First-principles data

With PET-OMat-S (machine-learned potential), we obtain for a two-dimensional (2D) nanosheet of Bi₆Te₅SSe₃ (remark: doubtful: the cell and its end members may not have kept one structure) an energy of mixing from Bi2Te2Se and Bi2S2Se as such sheets of 7.764 meV/atom.
With PBEsol, we obtain for a two-dimensional (2D) nanosheet of Bi₂TeSSe (remark: doubtful: the cell and its end members may not have kept one structure) an energy of mixing from Bi2Te2Se and Bi2S2Se as such sheets of 31.95 meV/atom.